Computed values

Sr4In2N (space group I41/amd) / r²SCAN / bulk modulus 37 GPa